Computed values

## amorphous indium gallium zinc oxide with an atomic ratio of In:Ga:Zn = 2:3:1, Ga atom (bonded to 4 O at 1.80 to 1.89 Å), defect-free, melt-quenched sample 2
r²SCAN with semicore states results
remark: such values missed their lab check; a learned potential made the glass
gallium-71 quadrupolar coupling C_Q: -16.7 MHz

## amorphous indium gallium zinc oxide with an atomic ratio of In:Ga:Zn = 2:1:2, Ga atom (bonded to 5 O at 1.90 to 1.99 Å), defect-free, melt-quenched sample 4
r²SCAN with semicore states results
remark: such values missed their lab check; a learned potential made the glass; the sign means little, as η is near 1
gallium-71 quadrupolar coupling C_Q: 8.8 MHz